DFT results

According to transition-state theory on r2SCAN+rVV10 (no better than guessing on published processes), the initial uptake of Mo(CO)6 with no inhibitor on bare Mo(110) versus β-Si3N4(0001) with 6.0 Cl and 6.0 NH per nm² (precursor pressure at the surface 10 Pa) (remark: this method missed its lab check on sticking probabilities; first steps on ideal surfaces, not a film's selectivity; this approach missed its lab check on selectivity; uptake on Mo(110) may be too high) has a log10 of the uptake rate on Mo(110) over that on chlorinated Si3N4 (150 °C) of 18.3, a log10 of the uptake rate on Mo(110) over that on chlorinated Si3N4 (250 °C) of 15.4 and a log10 of the uptake rate on Mo(110) over that on chlorinated Si3N4 (350 °C) of 13.4.